Crystal; Space group; Case; Method; Remark; Result; measured
ScIrRh6; #225; neutral scandium vacancy, periodic cell with 32 atoms; r2SCAN; -; D(E) averaged from about 0.4 eV below to about 0.4 eV above E_F 0.937 states/eV per atom; -
tetragonal BiOBr; P4/nmm; sheet, 1 layer; r2SCAN+D3(BJ); -; valence band maximum below the vacuum level 7.56 eV; BiOBr (P4/nmm): ionisation energy = 5.94 eV (as-prepared powder, UPS)
ZrCuGa; #62; (010) surface plane, 4.1 Å slab; PBEsol; -; D(E) averaged from about 0.2 eV below to about 0.2 eV above E_F 0.951 states/eV per atom; -
MgScNb2N4; P2/m; O substituting for N (next to 2 Mg, 3 Nb and 1 Sc), 1 in 16; MS-PBEl; doubtful: the cells may differ in a second way, such as a distortion that only some of them made, so their differences needn't come from the stated change; D(E) averaged from about 0.4 eV below to about 0.4 eV above E_F 0.211 states/eV per atom; -
La2CSe; #166; -; r2SCAN; -; "polycrystalline shear modulus in the Voigt-Reuss-Hill approximation 46.09 GPa; Hill Young's modulus E_H 116.6 GPa; elastic stiffness constant C11 137.2 GPa; elastic stiffness constant C12 55.44 GPa; elastic stiffness constant C13 52.99 GPa; elastic stiffness constant C33 147.1 GPa"; -
AgAlSTe; I212121; Br substituting for Te, 1 in 8; HSE06; doubtful: it includes the strain energy of another functional's geometry; substitution energy E_sub 1.14 eV; -
Tl2O2ClBr; Pmm2; sheet, 2 layers; PBEsol+D3; doubtful; electron affinity (EA) 6.44 eV; -
Mg3Au2In; #26; -; r2SCAN; -; D(E) averaged from about 0.4 eV below to about 0.4 eV above E_F 0.276 states/eV per atom; -
TiV2Ru; #216; (110) surface plane, 8.5 Å slab; LDA; -; D(E) averaged from about 0.2 eV below to about 0.2 eV above E_F 1.281 states/eV per atom; -
CuO; P42/mmc; Ag substituting for Cu, 1 in 16; r2SCAN+rVV10; -; D(E) averaged from about 0.4 eV below to about 0.4 eV above E_F 0.537 states/eV per atom; -
HfTiTeS2Se; #1; -; rev-vdW-DF2; -; V/N 23.7 Å³ per atom; -
Sn3PtS7Te; #160; chromium substituting for platinum, 1/4 substitution; DD-r2SCANH; doubtful: the k-mesh, or the interpolation on it, may be too coarse; calculated maximum gap around the Fermi energy 0.576 eV; -
Hf3Ti2N5; #139; (001) surface plane, 11.0 Å slab; HSE06; doubtful; work function 2.06 eV; -
ScCuSe2; -; (110) surface slab, about 11 Å thick, orientation given in the ordered crystal's axes, with tellurium in place of the outermost selenium; HSE06; -; valence band maximum below the vacuum level 5.59 eV; -
Au3SnSb2; #139; (100) surface plane, 6.0 Å slab; PBEsol; -; work function 4.59 eV; -
Hf2Nb2SeS3Te4; #1; -; rVV10; -; E_form -0.90 eV/atom; -
Pt7Al; #225; neutral aluminum vacancy, periodic cell with 32 atoms; HSE06; -; D(E) averaged from about 0.4 eV below to about 0.4 eV above E_F 0.803 states/eV per atom; -
YHSe2; #11; two-dimensional crystal, 1-layer-thick film; rVV10; -; electron affinity (EA) 4.32 eV; -
Y3RuIn3Ge2; #189; -; PET-OMAD-S (machine-learned potential); without LO-TO splitting; highest-frequency Γ mode without LO–TO splitting 211 cm-1; -
9R-barium ruthenate; #166; -; r2SCAN; -; D(E) averaged from about 0.4 eV below to about 0.4 eV above E_F 0.588 states/eV per atom; -
L12 Mn3Ge; -; tin substituting for manganese, 1/24 substitution; HSE06; doubtful: it includes the strain energy of another functional's geometry; substitution energy E_sub -0.83 eV; -
GeSi6; #141; gallium substituting for silicon (site 1 of 3), doped with 4.17% gallium; AM05; -; "calculated maximum gap around the Fermi energy 0.226 eV; calculated electronic gap between occupied and empty levels 0.000 eV"; -
Ba5Sb4; #14; lead substituting for antimony (7-fold site), 1/16 substitution; r2SCAN; -; "cell length a 10.08 Å; unit-cell parameter b 9.149 Å; length of lattice vector c 9.136 Å; average of the 7 shortest interatomic distances from the doping site 3.591 Å; relative change in mean atomic volume 0.339 %"; -
Mg3Au2Ag2; #166; (10-11) surface plane, 11.7 Å slab; r2SCAN; -; D(E) averaged from about 0.2 eV below to about 0.2 eV above E_F 0.339 states/eV per atom; -